First-principles data

r2SCAN+rVV10 predicts that Cr adatom on free-standing monolayer h-BN (remark: the conduction band edge is a weakly bound state; such values missed their lab check) has a transition level below conduction band (+1/0) of 4.11 eV.